Calculated properties

amorphous Ga-Zn oxide (Ga:Zn = 1:1), O atom (bonded to 2 Ga and 2 Zn at 1.91 to 2.13 Å), defect-free, quenched sample 8
functional: r2SCAN with semicore states
remark: such values missed their lab check; a learned potential made the glass
¹⁷O QCC (C_Q): -3.48 MHz

non-crystalline ZrO$_2$ layer over a non-crystalline SiO$_2$ underlayer, O atom (bonded to 1 Si at 1.63 Å and 2 Zr at 2.20 to 2.26 Å; 4.5 Å from the defect's centre; 0.9 Å into the amorphous ZrO2 from the interface) at an O vacancy (charge 0; 3.1 Å into the amorphous SiO2 from the interface) in a stack
functional: PBEsol ΔSCF on HSE06 geometries
remark: atoms' shifts narrowly missed their lab check; one small model of the interface
defect-induced shift in the O 1s binding energy of the same atom: -0.04 eV
initial-state part of the defect-induced O 1s BE shift (same atom, with vs. without the defect): -0.01 eV
O 1s chemical shift due to final-state effects, relative to the same atom in the defect-free system: -0.03 eV